First-principles data

[PBEsol] Mo4VSi10 (I4/mmm), [001] axis strained uniaxially by -1.6%: lattice parameter a = 3.185 angstrom, c lattice constant = 38.47 angstrom, density = 6.088 g/cm³, mean nearest-neighbour distance = 2.542 angstrom, smallest first-neighbour distance of vanadium = 2.510 angstrom, first-shell V bond distance (max.) = 2.562 angstrom
[rSCAN] Ti2NbW3Al10 (P4mm): computed energy gap = 0.00 eV
[PBEsol] Pb3Zr2SnO9 (Pm) (remark: doubtful: it relaxed to a cell whose proportions differ from the given one's by over 8%): average volume per atom = 14.3 Å³/atom
[MACE-MPA-0 (machine-learned potential)] hexagonal VBaSe3, +3% (0001) biaxial strain, out-of-plane dimension fixed: E_strain = 11.35 meV atom⁻¹, mean in-plane stress σ∥ (positive = tensile) = 2.248 GPa